formula	system	method	electron work function [eV]
Ti3TaNb	(110) film, about 10 Å thick (on the ordered crystal's own axes), with Sc for the outermost Nb	r²SCAN	3.31